Calculated properties

compound  case  method  remark  result
a-InGaZnO4 obtained at a quenching rate of 3 K ps⁻¹  O atom (bonded to 2 Ga and 1 Zn at 1.84 to 1.95 Å), defect-free, quenched sample 5  LAK on r²SCAN geometries  such values missed their lab check; a learned potential made the glass  ¹⁷O C_Q 5.50 MHz
amorphous Ga2O3  O atom (bonded to 3 Ga; 2.91 Å from the defect) at an O vacancy (charge 0; the missing O was bonded to 3 Ga; nearest metals Ga at 1.5 Å, Ga at 1.6 Å, Ga at 2.2 Å, Ga at 3.4 Å and Ga at 3.5 Å)  r²SCAN  such values missed their lab check; a learned potential made the glass  ¹⁷O C_Q 5.30 MHz; asymmetry parameter η of the electric field gradient tensor 0.48
amorphous mixed oxide of indium, gallium and zinc in the atomic proportions 1:1:4  O atom (bonded to 1 In and 3 Zn; 3.27 Å from the defect) at interstitial H (charge -1; as a hydroxyl; nearest metals Zn at 2.4 Å, Zn at 2.6 Å, Zn at 2.6 Å, Ga at 2.7 Å and In at 2.7 Å)  LAK on r²SCAN geometries  such values missed their lab check; a learned potential made the glass; the structure isn't a minimum in HSE06; it may ionize in a larger cell; metals trap two of the electrons, and in HSE06 such forms are almost never as stable as charge +1  ¹⁷O C_Q 2.94 MHz
amorphous In-Ga-Zn oxide (In:Ga:Zn = 2:1:1)  O atom (bonded to 1 In, 1 Ga and 1 Zn; 3.54 Å from the defect) at interstitial H (charge +1; as a hydroxyl; nearest metals Zn at 2.4 Å, Ga at 2.5 Å, In at 2.6 Å, In at 2.7 Å and In at 2.7 Å)  LAK on r²SCAN geometries  such values missed their lab check; a learned potential made the glass  ¹⁷O C_Q 6.09 MHz
In2O3 with an amorphous structure  O atom (bonded to 3 In at 2.11 to 2.18 Å), defect-free, quenched sample 1  HSE06 on r²SCAN geometries  such values missed their lab check; a learned potential made the glass  ¹⁷O C_Q 4.73 MHz
amorphous mixed oxide of indium, gallium and zinc in the atomic proportions 3:1:2  O atom (bonded to 2 In and 1 Ga; 3.07 Å from the defect) at an O vacancy holding one H (charge +1; as H on metal; the missing O was bonded to 1 In, 1 Ga and 2 Zn; nearest metals Ga at 1.7 Å, In at 2.2 Å, Zn at 2.9 Å, Zn at 3.0 Å and Zn at 3.0 Å)  HSE06 on r²SCAN geometries  such values missed their lab check; a learned potential made the glass; includes a lasting rearrangement of the glass  ¹⁷O C_Q 4.59 MHz
amorphous In-Ga oxide (In:Ga = 1:2)  O atom (bonded to 1 In and 2 Ga; 2.72 Å from the defect) at an O vacancy holding two H (charge +2; as one H on metal and a hydroxyl; the missing O was bonded to 1 In and 2 Ga; nearest metals Ga at 1.8 Å, In at 2.1 Å, Ga at 2.2 Å, In at 3.3 Å and Ga at 3.6 Å)  HSE06 on r²SCAN geometries  such values missed their lab check; a learned potential made the glass; the structure isn't a minimum in HSE06  ¹⁷O C_Q 5.45 MHz